{"compound": "isolated K⁰–Ta⁰ atom pair", "system": "energies in the center-of-mass system, collision at zero impact parameter, lowest state found", "method": "scalar-relativistic LDA", "remark": "not checked against measurements", "apsis of the collision at 300 eV [Å]": 0.835, "apsis of the collision at 1000 eV [Å]": 0.601, "apsis of the collision at 3000 eV [Å]": 0.4274}
{"compound": "isolated Sc⁰–In⁰ atom pair", "system": "energies in the center-of-mass system, collision at zero impact parameter, lowest state found", "method": "scalar-relativistic CCSD(T)", "remark": "not checked against measurements", "apsis of the collision at 1 eV [Å]": 2.225, "apsis of the collision at 10 eV [Å]": 1.724, "apsis of the collision at 30 eV [Å]": 1.430, "apsis of the collision at 100 eV [Å]": 1.106, "apsis of the collision at 300 eV [Å]": 0.837, "apsis of the collision at 1000 eV [Å]": 0.603}
{"compound": "isolated Cs⁰–Pt⁰ atom pair", "system": "energies in the center-of-mass system, collision at zero impact parameter, lowest state found", "method": "scalar-relativistic CCSD(T)", "remark": "not checked against measurements; lacks spin-orbit coupling, which matters here", "apsis of the collision at 1 eV [Å]": 1.972, "apsis of the collision at 3 eV [Å]": 1.892, "apsis of the collision at 10 eV [Å]": 1.732, "apsis of the collision at 30 eV [Å]": 1.530, "apsis of the collision at 100 eV [Å]": 1.273}
{"compound": "isolated O⁰–V⁰ atom pair", "system": "energies in the center-of-mass system, collision at zero impact parameter, lowest state found", "method": "scalar-relativistic CCSD(T)", "remark": "not checked against measurements", "apsis of the collision at 1 eV [Å]": 1.197, "apsis of the collision at 3 eV [Å]": 1.161, "apsis of the collision at 10 eV [Å]": 1.068, "apsis of the collision at 30 eV [Å]": 0.921, "apsis of the collision at 100 eV [Å]": 0.727, "apsis of the collision at 300 eV [Å]": 0.555}
{"compound": "isolated Mn⁰–Pt⁰ atom pair", "system": "energies in the center-of-mass system, collision at zero impact parameter, lowest state found", "method": "scalar-relativistic r2SCAN", "remark": "not checked against measurements; lacks spin-orbit coupling, which matters here", "apsis of the collision at 1 eV [Å]": 1.710, "apsis of the collision at 3 eV [Å]": 1.647, "apsis of the collision at 10 eV [Å]": 1.508, "apsis of the collision at 30 eV [Å]": 1.316, "apsis of the collision at 100 eV [Å]": 1.074}
{"compound": "isolated S⁰–Br⁰ atom pair", "system": "energies in the center-of-mass system, collision at zero impact parameter, lowest state found", "method": "scalar-relativistic r2SCAN", "remark": "not checked against measurements", "apsis of the collision at 1000 eV [Å]": 0.519, "apsis of the collision at 3000 eV [Å]": 0.343}
{"compound": "an isolated pair of neutral H and Ta atoms", "system": "lowest electronic state found, head-on collision, by centre-of-mass energy", "method": "scalar-relativistic MP2", "remark": "not checked against measurements", "apsis of the collision at 300 eV [Å]": 0.366, "apsis of the collision at 1000 eV [Å]": 0.2215, "apsis of the collision at 3000 eV [Å]": 0.128}
{"compound": "isolated Na⁰–W⁰ atom pair", "system": "energies in the center-of-mass system, collision at zero impact parameter, lowest state found", "method": "scalar-relativistic MP2", "remark": "not checked against measurements; lacks spin-orbit coupling, which matters here; less sure, as one determinant describes the pair poorly", "apsis of the collision at 1 eV [Å]": 2.113, "apsis of the collision at 3 eV [Å]": 1.893, "apsis of the collision at 10 eV [Å]": 1.576}
{"compound": "an isolated pair of neutral Ne and Pb atoms", "system": "lowest electronic state found, head-on collision, by centre-of-mass energy", "method": "scalar-relativistic Hartree-Fock", "remark": "not checked against measurements", "apsis of the collision at 300 eV [Å]": 0.772, "apsis of the collision at 1000 eV [Å]": 0.541, "apsis of the collision at 3000 eV [Å]": 0.369}
{"compound": "isolated Ca⁰–Ni⁰ atom pair", "system": "energies in the center-of-mass system, collision at zero impact parameter, lowest state found", "method": "scalar-relativistic ωB97M-V", "remark": "not checked against measurements", "apsis of the collision at 1 eV [Å]": 1.702, "apsis of the collision at 3 eV [Å]": 1.551, "apsis of the collision at 10 eV [Å]": 1.351, "apsis of the collision at 30 eV [Å]": 1.148, "apsis of the collision at 100 eV [Å]": 0.904, "apsis of the collision at 300 eV [Å]": 0.697}
{"compound": "isolated Cd⁰–Tl⁰ atom pair", "system": "energies in the center-of-mass system, collision at zero impact parameter, lowest state found", "method": "scalar-relativistic r2SCAN", "remark": "not checked against measurements", "apsis of the collision at 300 eV [Å]": 1.023, "apsis of the collision at 1000 eV [Å]": 0.764, "apsis of the collision at 3000 eV [Å]": 0.562}
{"compound": "isolated Nb⁰–Re⁰ atom pair", "system": "energies in the center-of-mass system, collision at zero impact parameter, lowest state found", "method": "scalar-relativistic MP2", "remark": "not checked against measurements; lacks spin-orbit coupling, which matters here; less sure, as one determinant describes the pair poorly; far from CCSD(T), as second order isn't enough", "apsis of the collision at 1 eV [Å]": 1.555, "apsis of the collision at 3 eV [Å]": 1.535, "apsis of the collision at 10 eV [Å]": 1.472, "apsis of the collision at 30 eV [Å]": 1.343}
{"compound": "an isolated pair of neutral Kr and Au atoms", "system": "lowest electronic state found, head-on collision, by centre-of-mass energy", "method": "scalar-relativistic LDA", "remark": "not checked against measurements", "apsis of the collision at 1 eV [Å]": 2.130, "apsis of the collision at 3 eV [Å]": 1.947, "apsis of the collision at 10 eV [Å]": 1.705, "apsis of the collision at 30 eV [Å]": 1.463, "apsis of the collision at 100 eV [Å]": 1.188, "apsis of the collision at 300 eV [Å]": 0.950}
{"compound": "isolated Li⁰–Y⁰ atom pair", "system": "energies in the center-of-mass system, collision at zero impact parameter, lowest state found", "method": "scalar-relativistic r2SCAN", "remark": "not checked against measurements", "apsis of the collision at 1 eV [Å]": 1.897, "apsis of the collision at 3 eV [Å]": 1.620, "apsis of the collision at 10 eV [Å]": 1.298, "apsis of the collision at 30 eV [Å]": 1.022, "apsis of the collision at 100 eV [Å]": 0.724, "apsis of the collision at 300 eV [Å]": 0.500}
{"compound": "isolated S⁰–Cl⁰ atom pair", "system": "energies in the center-of-mass system, collision at zero impact parameter, lowest state found", "method": "scalar-relativistic PBE0", "remark": "not checked against measurements", "apsis of the collision at 1 eV [Å]": 1.548, "apsis of the collision at 3 eV [Å]": 1.487, "apsis of the collision at 10 eV [Å]": 1.356, "apsis of the collision at 30 eV [Å]": 1.179, "apsis of the collision at 100 eV [Å]": 0.936, "apsis of the collision at 300 eV [Å]": 0.666}
{"compound": "an isolated pair of neutral P and Xe atoms", "system": "lowest electronic state found, head-on collision, by centre-of-mass energy", "method": "scalar-relativistic PBE0", "remark": "not checked against measurements", "apsis of the collision at 1000 eV [Å]": 0.576, "apsis of the collision at 3000 eV [Å]": 0.3856}
{"compound": "isolated Si⁰–Lu⁰ atom pair", "system": "energies in the center-of-mass system, collision at zero impact parameter, lowest state found", "method": "scalar-relativistic CCSD(T)", "remark": "not checked against measurements", "apsis of the collision at 1 eV [Å]": 1.923, "apsis of the collision at 3 eV [Å]": 1.790, "apsis of the collision at 10 eV [Å]": 1.563, "apsis of the collision at 30 eV [Å]": 1.312, "apsis of the collision at 100 eV [Å]": 1.038, "apsis of the collision at 300 eV [Å]": 0.787}
{"compound": "an isolated pair of neutral Pd and Te atoms", "system": "lowest electronic state found, head-on collision, by centre-of-mass energy", "method": "scalar-relativistic Hartree-Fock", "remark": "not checked against measurements", "apsis of the collision at 1000 eV [Å]": 0.721, "apsis of the collision at 3000 eV [Å]": 0.520}
{"compound": "isolated H⁰–Co⁰ atom pair", "system": "energies in the center-of-mass system, collision at zero impact parameter, lowest state found", "method": "scalar-relativistic CCSD(T)", "remark": "not checked against measurements; less sure, as one determinant describes the pair poorly", "apsis of the collision at 1 eV [Å]": 1.044}
{"compound": "isolated Zr⁰–Os⁰ atom pair", "system": "energies in the center-of-mass system, collision at zero impact parameter, lowest state found", "method": "scalar-relativistic MP2", "remark": "not checked against measurements", "apsis of the collision at 300 eV [Å]": 0.941}
{"compound": "isolated Li⁰–Br⁰ atom pair", "system": "energies in the center-of-mass system, collision at zero impact parameter, lowest state found", "method": "scalar-relativistic CCSD(T)", "remark": "not checked against measurements", "apsis of the collision at 1 eV [Å]": 1.462, "apsis of the collision at 3 eV [Å]": 1.389, "apsis of the collision at 10 eV [Å]": 1.221, "apsis of the collision at 30 eV [Å]": 0.972, "apsis of the collision at 100 eV [Å]": 0.680, "apsis of the collision at 300 eV [Å]": 0.477}
{"compound": "an isolated pair of neutral Li and Tl atoms", "system": "lowest electronic state found, head-on collision, by centre-of-mass energy", "method": "scalar-relativistic PBE0", "remark": "not checked against measurements; lacks spin-orbit coupling, which matters here", "apsis of the collision at 1 eV [Å]": 1.928, "apsis of the collision at 3 eV [Å]": 1.680, "apsis of the collision at 10 eV [Å]": 1.360, "apsis of the collision at 30 eV [Å]": 1.073, "apsis of the collision at 100 eV [Å]": 0.790}
{"compound": "isolated Sb⁰–Au⁰ atom pair", "system": "energies in the center-of-mass system, collision at zero impact parameter, lowest state found", "method": "scalar-relativistic MP2", "remark": "not checked against measurements", "apsis of the collision at 1 eV [Å]": 1.981, "apsis of the collision at 3 eV [Å]": 1.899, "apsis of the collision at 10 eV [Å]": 1.736, "apsis of the collision at 30 eV [Å]": 1.532, "apsis of the collision at 100 eV [Å]": 1.274, "apsis of the collision at 300 eV [Å]": 1.024}
{"compound": "an isolated pair of neutral Ge and Zr atoms", "system": "lowest electronic state found, head-on collision, by centre-of-mass energy", "method": "scalar-relativistic LDA", "remark": "not checked against measurements", "apsis of the collision at 1000 eV [Å]": 0.614, "apsis of the collision at 3000 eV [Å]": 0.4348}